DFT results

Crystal, Space group, Theory, CIELAB lightness L*, a* coordinate in CIELAB color space, CIELAB yellow-blue coordinate b*, CIELAB chroma C*
SrZnIn, P-6m2, DFT (r2SCAN), 79, 5, 21, 22
Ba4TeI4, C2/m, r²SCAN+rVV10, 23, 0.00, -15, 15
Rb4NaCd3F12, Im-3m, DFT (r2SCAN), 21, -8, 16, 18
Y2ScInN, P4/mmm, DFT (r2SCAN), 77, 5, 3, 6
LaY2Mg3Ir2Pd, Amm2, DFT (r2SCAN), 79, 2, -1, 2
BaPt2Ga, P63/mmc, DFT (r2SCAN), 76, -3, 11, 11
YMgRh4Ga2, P4/mmm, DFT (r2SCAN), 77, 2, 7, 8
LaRh2GeN, Cmcm, DFT (r2SCAN), 76, -1, 2, 2
La2RuAgC, P4/mmm, DFT (r2SCAN), 79, 0.00, 12, 12
BiSc5Te4, Immm, r²SCAN+rVV10, 59, 2, -5, 5
SrAg4Zn2, I4/mmm, DFT (r2SCAN), 89, -1, 3, 3
Cr2AlB2, P4/mbm, DFT (r2SCAN), 81, -3, 7, 8
TiWCr4, F-43m, DFT (r2SCAN), 85, -2, 4, 5
Y2Rh4In3, Cmce, DFT (r2SCAN), 79, -1, 5, 5
Hf3TaSb, C2/m, DFT (r2SCAN), 78, 1, 1, 2
Ni3PtGa3Al, R3, DFT (r2SCAN), 77, -2, 1, 3